Simulation summary

At the r²SCAN level, B4 O12 Sb2 Sr1 (C2/c) shows a hole mass (along b) of 4.3 m_e, a hole mass (normal to the bc plane) of 4.6 m_e and a hole mass (along c) of 6.6 m_e.